Computed values

Task: estimate the HSE06@PBE result for Sn3GeO8 (space group Cmmm).
Answer: calculated widest gap near the Fermi level 2.304 eV and calculated gap between filled and empty levels 2.304 eV